When As2 O2 Se1 Sr2 Te2 (C2/m, No. 12) is calculated with DFT (PBEsol) (remark: doubtful: the cell and its end members may not have kept one structure), the energy of mixing from Sr2As2O2Te3 and Sr2As2O2Se3 in the C2/m structure is -10.72 meV/atom.